Simulation summary

La₅SbP₄ (#71) by HSE -> calculated VBM–CBM gap 0.00 eV
MnSnO₃ (manganese metastannate) (#148), same cell size and shape as MgSnO₃ by HSE -> calculated VBM–CBM gap 2.29 eV
AlTe (aluminum monotelluride) (#160) by HSE06+D3(BJ) -> calculated VBM–CBM gap 1.49 eV
PtSeTe (#164) by GGA-PBEsol -> calculated VBM–CBM gap 0.00 eV
3R-MoS2 (R3m), +3% uniaxial strain along [0001] by HSE06+D3(BJ) -> calculated VBM–CBM gap 1.60 eV
Be₂HgZnTe₄ (#25) by HSE -> calculated VBM–CBM gap 1.69 eV
Ge13C (I-4m2), -2% biaxial strain in the (001) plane by GFN1-xTB (tight binding) -> calculated VBM–CBM gap 0.00 eV
AgHS (Aem2), +0.75% biaxial strain in the (100) plane by LC-ωPBE -> calculated VBM–CBM gap 7.95 eV
Li₂CuSn (#216) by GGA-PBEsol -> calculated VBM–CBM gap 0.00 eV
In₅GaAs₂Sb₄ (#5), ε_biax = +4.5% in the (001) plane, all other strains zero by HISS -> calculated VBM–CBM gap 0.00 eV
TiPtPd2 (Cmcm) by LDA -> calculated VBM–CBM gap 0.00 eV
CuGeSbTe (#160) by HSE -> calculated VBM–CBM gap 0.00 eV